First-principles data

Al1 Cl6 Mn1 (011) surface (C2) by r²SCAN+rVV10 -> surface energy per unit area 0.23 J/m2
orpiment (As2S3) (P21/c), (010) face by r²SCAN+rVV10 -> surface energy per unit area 0.17 J/m2
Ga7 Ni3 (111) surface (Im-3m), ISPIN = 1 by r2SCAN -> surface energy per unit area 1.17 J/m2
Ga2 P1 Sb1 (113) surface (P-4m2) by r2SCAN -> surface energy per unit area 0.65 J/m2
Br1 I1 Sr1 (100) surface (Pnma) by r²SCAN+rVV10 -> surface energy per unit area 0.37 J/m2
scheelite ErVO4 (114) surface by r2SCAN -> surface energy per unit area 1.04 J/m2
Se1 Te4 Zn5 (10-10) surface (P3m1) by r²SCAN+rVV10 -> surface energy per unit area 0.39 J/m2
O4 Si1 Zr1 (100) surface (I41/amd) by r²SCAN+rVV10 -> surface energy per unit area 1.29 J/m2